Calculated properties

Si(100)-2×1:H, with a single H on every dimer atom, reaction Si-H* + HfCl4 → Si-HfCl3* + HCl, at a gas pressure of 10 Pa, in a 1.18 nm² simulation cell | transition-state theory on r²SCAN+rVV10 (remark: this method missed its lab check on sticking probabilities; with estimated vibrations) | log10 of the site-normalised net rate (s⁻¹) at 150 °C, parallel reactions not considered: -15.9 | log10 of the site-normalised net rate (s⁻¹) at 250 °C, parallel reactions not considered: -13.0 | log10 of the site-normalised net rate (s⁻¹) at 350 °C, parallel reactions not considered: -10.9 | log10 of the site-normalised net rate (s⁻¹) at 450 °C, parallel reactions not considered: -9.4
dissociative ionization of gas-phase SnHBr2 by electron impact to give SnBr2⁺ + H + 2e⁻ | PBE0-D3(BJ)//ωB97X-D3(BJ) (remark: not checked against measurements) | thermochemical threshold at 0 K: 10.47 eV
otherwise H-terminated 4H-SiC(0001) with bilayer steps, reaction NH2* → NH* + H* (decomposition of an adsorbed fragment; the group's H moves to a surface C atom that is two bonds from its site) at two neighbouring atoms of a step's edge (C-NH2 and bare C), 2.62 nm² simulation cell | HSE06-D3(BJ)//r²SCAN+rVV10 with a CCSD(T) cluster correction (remark: r2SCAN+rVV10 missed its lab check on barriers; the reference surface relaxed to a lower form) | activation energy: 1.47 eV | reverse activation barrier E_a(rev): 1.80 eV
N on O's site in amorphous In-Ga oxide (In:Ga = 2:1), at an O site originally bonded to In at 2.14 Å, In at 2.16 Å, In at 2.20 Å, In at 2.38 Å | HISS (remark: a learned potential made the glass; not checked against measurements, and a related check on crystals missed; one site in one model) | transition level ε(+/−) measured down from the CBM: 1.02 eV | transition level ε(+/−) measured from the VBM: 2.36 eV
LiTi3S6 (P-3m1), r2SCAN structure | r2SCAN (remark: without dispersion, so weakly bound layers or chains may lie too far apart) | resistivity–mean free path product for transport along a, constant-λ approximation: 20.6 ×10⁻¹⁶ Ω m² | resistivity–mean free path product for transport along c, constant-λ approximation: 994 ×10⁻¹⁶ Ω m² | resistivity-mean free path product ρλ in the constant-λ approximation (from the orientationally averaged conductivity): 30.6 ×10⁻¹⁶ Ω m²
polar orthorhombic ZrO2 (space group 29) with a cation-site Sn fraction of 12.5%, stress-free, single Zr28Sn4O64 special quasirandom structure, collective polarization reversal through the Pbcm intermediate with oxygen crossing the cation planes | r2SCAN (remark: not checked against measurements) | ferroelectric switching barrier: 145.5 meV per formula unit | energy of the polarization-reversed state with respect to the starting state, for a fixed dopant arrangement: 0.3 meV per formula unit | c-axis spontaneous polarization, half the polarization change on switching: 75.4 μC cm⁻²
ruthenium dioxide (RuO2) (P4_2/mnm, No. 136), H bound to the O vacancy, H coordinated by 3 Ru and 1 O, vacancy formation energy included, H referenced to H2 gas and removed O to elemental O | RPBE on rescaled r²SCAN geometries (remark: not checked against measurements; run without spin, though r2SCAN would give the crystal moments) | energy of solution ΔE_sol (ZPE not included): 2.22 eV | E_sol incl. r2SCAN ZPE: 2.27 eV
pseudomorphic Re/Fe(100) | PBEsol (remark: the same calculation in r2SCAN+rVV10 missed its lab check on wetting) | film growth energy per atom for ML 1 with unstrained bulk metal as the reference (negative sign = wetting): 0.44 eV | ΔE per atom for adding monolayer 2 from unstrained bulk metal: 0.22 eV | ΔE per atom for adding monolayer 3 from unstrained bulk metal: 0.06 eV | change in surface energy on adding the first monolayer, relative to the bulk metal: 0.92 J/m^2 | −E_ads per atom for the first monolayer, relative to free atoms (positive = bound): 8.34 eV | first-monolayer subsurface energy relative to the surface overlayer, per atom (negative if burial is favoured): -0.27 eV
molybdenum (Mo) (Im-3m, No. 229), zirconium replacing molybdenum at the pure screw (1/2)⟨111⟩ dislocation, slip vector 1/2⟨111⟩, line sense along ⟨111⟩, one defect per 8.1 Å of dislocation length | r²SCAN on PBEsol geometries (remark: this method missed its lab check in other metals) | defect–dislocation interaction energy, with attraction counted as positive: 0.18 eV
InN (P63mc), Sc on In's site at the I1 stacking fault on (0001), charge 0 | r2SCAN | Bader charge of Sc at the site nearest the fault plane: 1.92 e | nearest-neighbour distance of Sc at the site closest to the fault plane: 2.106 Å | Bader charge of Sc far from the fault: 1.92 e | nearest-neighbor distance of Sc far from the fault: 2.107 Å | relaxation volume at a bulk-like site far from the fault plane: -2.5 Å3
amorphous multicomponent oxide with In, Ga and Zn cations in a mole ratio of 2:1:1, O atom (bonded to 2 In and 2 Ga; 3.18 Å from the defect) at interstitial H (charge +1; as a hydroxyl; nearest metals In at 2.6 Å, In at 2.8 Å, Ga at 2.8 Å, In at 2.9 Å and Ga at 3.1 Å) | LAK on r²SCAN geometries (remark: such values missed their lab check; a learned potential made the glass) | ¹⁷O quadrupole coupling C_Q (eQV_zz/h): 2.18 MHz
the 180° domain wall on (11-20) in wurtzite Al0.667Sc0.333N, the armchair inversion boundary, one random arrangement of 240 sites | LDA on r²SCAN+rVV10 geometries (remark: not checked against measurements) | DW energy: 215 mJ/m² | mean DW migration barrier, planar wall, per step: 147 mJ/m²
zinc-blende indium arsenide (F-43m, No. 216), yttrium-on-indium substitution (YIn), uncharged defects at 1E20/cm3, 300 K, relaxation-time approx. | HSE06 (partly with r²SCAN force constants) + T-matrix and Boltzmann transport (remark: the same calculation in r2SCAN missed its lab check) | phonon frequency at 50% cumulative lattice thermal conductivity: 0.98 THz | Λ_ph at 50% cumulative κ_ph: 300 nm
gas-phase reaction AlH2(iPr-amd) → AlH(CH3CH(CH3)NC(CH2)NCH(CH3)CH3) + H2, iPr-amd: N,N'-diisopropylacetamidinate | rev-vdW-DF2//PBE0-D3(BJ) (remark: not checked against measurements) | 298 K enthalpy of reaction: 144.9 kJ/mol
tin-alloyed rutile TiO2 containing 1 Sn in place of Ti per 8 formula units, (001) film at -2% biaxial strain, space group Immm, the ideal rutile cell's axes a ≤ b | PBEsol on r²SCAN+rVV10 geometries (remark: not checked against measurements; functionals give different space groups) | average a-axis dynamical effective charge of oxygen: -3.07 e | mean O BEC along b: -3.07 e | average Born effective charge of O along the c axis: -3.55 e
V_O–N complex near the a-HfO2/a-In3GaZn2O8 interface, distance from interface 1 into the amorphous In3GaZn2O8: 0.5 Å | HSE06 (remark: one site in one model; a lower structure may be missing; includes a wider rearrangement of the stack; not checked against measurements) | energy required to remove the N atom to a free neutral atom at fixed defect charge +2: 2.89 eV | binding energy of N relative to a free N atom (positive if bound), Fermi level at the VBM of amorphous In3GaZn2O8: 5.79 eV | energy required to remove the N atom to a free atom, with the Fermi level at midgap of amorphous In3GaZn2O8: 3.53 eV